- YSeI (Pmmn), -1% biaxial strain in the (001) plane: sX-LDA V/N 33.8 Å3/atom
- ordered Ga₀.₂₅Al₀.₇₅N (R3̄m), -1% biaxial strain in the (0001) plane: TM V/N 8.4 Å3/atom